Computed values

Calculations on trigonal GaAl2AsSb2 (No. 156) with MS2 yield an average electron effective mass of 0.18 m_e. Calculations on cubic Sr6N2BiAs (No. 225) with PET-OMAD-S (machine-learned potential) yield a bulk modulus B0 of 42 GPa. With r2SCAN, we obtain for hexagonal AgNaBeF4 (No. 173) a D_calc of 3.884 g/cm³, a mean NN distance of 1.754 angstrom, a unit cell dimension a of 5.198 angstrom, a c-axis length of 7.888 angstrom and an average Ag-site bond length (9 nearest neighbors) of 2.697 angstrom. With PBE, we obtain for trigonal MgZnO2 (No. 156) (+1.6% uniaxial strain along [0001]) a V/N of 12.4 Å³ per atom.